| crystal | system | method | result |
|---|---|---|---|
| second transition state in the aqueous cleavage of the Si-H bond of SiH2(GeH3)-H (a cluster model of SiGe) by F⁻ with NH4⁺ | 3 further explicit waters, etchant at 1 mol/L, its parts already together, associative path; at this point: Si-H breaks and H transfer | B3LYP-D4/C-PCM | Si–H(leaving group) distance 1.920 Å; magnitude of the imaginary vibrational frequency 629 cm⁻¹ |
| the gas-phase ligand exchange SiF4 + SiH(CH3)3 → SiHF3 + SiF(CH3)3 | - | ωB97X-D3(BJ) | length of the new silicon–hydrogen bond in the first reaction product 1.46 Å; Si-H Mayer BO (bond formed, product 1) 0.97; partial atomic charge (Hirshfeld) on Si in product 1 0.61 e; length of the new silicon–fluorine bond in the second reaction product 1.62 Å; MBO(Si–F) for the new bond in the second product 1.07; charge on the silicon centre in the second product by Hirshfeld partitioning 0.45 e |
| the second transition state in the aqueous cleavage of the Si-H bond of Si(OSiH3)(SiH3)2-H (a cluster model of silicon's native oxide) by F⁻ with NH4⁺ | 3 further explicit waters, etchant at 1 mol/L, its parts already together, associative path; at this point: Si-H breaks and H transfer | B3LYP-D4/C-PCM | Si–H(leaving group) distance 1.966 Å; magnitude of the imaginary vibrational frequency 552 cm⁻¹ |
| second intermediate in the aqueous cleavage of the Si-H bond of SiH(CH3)2-H (a cluster model of hydrogen-rich SiC or SiCO) by F⁻ | 3 further explicit waters, etchant at 1 mol/L, associative path; at this point: with the bond broken and a new group on the center | B3LYP-D4/C-PCM | Si–H(leaving group) distance 4.243 Å; new Si–F bond length 1.654 Å; angle θ between the newly formed bond and the bond to the leaving group (LG) 74 degrees |
| the first transition state in the aqueous oxidation of the Si-H bond of SiH(OH)2-H by HO2⁻ | 3 further explicit waters, etchant at 1 mol/L, multistep oxidation; at this point: Si-O forms | B3LYP-D4/C-PCM | Si–H(leaving group) distance 1.485 Å; magnitude of the imaginary vibrational frequency 122 cm⁻¹; Si-O distance (forming bond) 2.292 Å; angle of the bond being formed to the leaving-group bond 75 degrees |
| intermediate in the aqueous oxidation of the Si-H bond of SiH(SiH3)2-H (a cluster model of silicon) by H2O2 | 2 further explicit waters, etchant at 1 mol/L, multistep oxidation; at this point: adduct | B3LYP-D4/C-PCM | Si–H(leaving group) distance 1.563 Å; new Si–O bond length 2.000 Å; angle θ between the newly formed bond and the bond to the leaving group (LG) 172 degrees |
| the second transition state in the aqueous oxidation of the Si-H bond of SiF3-H by H2O2 with HF | 3 further explicit waters, etchant at 1 mol/L, its parts already together, multistep oxidation; at this point: H-O forms, Si-H breaks and O-O breaks | B3LYP-D4/C-PCM | Si–H(leaving group) distance 1.551 Å; magnitude of the imaginary vibrational frequency 595 cm⁻¹ |
| gas-phase protolysis SiH₂(N(CH₃)₂)(NH₂) + NH₃ → SiH(N(CH₃)₂)(NH₂)₂ + H₂ | - | ωB97X-D3(BJ) | d(Si-H) for the reacting bond of reactant 1 1.49 Å; first-reactant Mayer bond order for the Si–H bond that undergoes reaction 0.95; Hirshfeld charge q_Si in reactant 1 0.38 e; R_H–N (reacting bond in reactant 2) 1.01 Å; Mayer bond index for the H-N bond that reacts in the second reactant 1.00 |
| first transition state in the aqueous oxidation of the Si-H bond of Si(SiH3)(OH)2-H (a cluster model of silicon) by ClO⁻ | 3 further explicit waters, etchant at 1 mol/L, multistep oxidation; at this point: Si-O forms | B3LYP-D4/C-PCM | Si–H(leaving group) distance 1.479 Å; magnitude of the imaginary vibrational frequency 57 cm⁻¹; Si-O distance (forming bond) 2.263 Å; angle of the bond being formed to the leaving-group bond 79 degrees |
| the third intermediate in the aqueous cleavage of the Si-H bond of SiH(NH2)2-H (a cluster model of hydrogen-rich nitride or polysilazane) by F⁻ | 3 further explicit waters, etchant at 1 mol/L, associative path; at this point: with the bond broken and a new group on the center | B3LYP-D4/C-PCM | Si–H(leaving group) distance 3.710 Å |
| second transition state in the aqueous oxidation of the Si-H bond of SiF3-H by peracetic acid with HF | 3 further explicit waters, etchant at 1 mol/L, its parts already together, multistep oxidation; at this point: Si-F forms and H transfer | B3LYP-D4/C-PCM | Si–H(leaving group) distance 1.483 Å; magnitude of the imaginary vibrational frequency 227 cm⁻¹; Si-F distance (forming bond) 2.091 Å; angle of the bond being formed to the leaving-group bond 82 degrees |
| first transition state in the aqueous oxidation of the Si-H bond of SiH(OH)2-H by peracetic acid | 3 further explicit waters, etchant at 1 mol/L, multistep oxidation; at this point: Si-O forms and 3 H transfers | B3LYP-D4/C-PCM | Si–H(leaving group) distance 1.483 Å; magnitude of the imaginary vibrational frequency 591 cm⁻¹; Si-O distance (forming bond) 1.936 Å; angle of the bond being formed to the leaving-group bond 86 degrees |